Calculated properties

When Li2NiSn3O8 [R-3m] is calculated with r2SCAN+U, the formation enthalpy is -1.9 eV per atom.
We ran r²SCAN on InSn<sub>3</sub>Sr<sub>2</sub> [Cm] and found that its formation enthalpy is -0.5 eV per atom.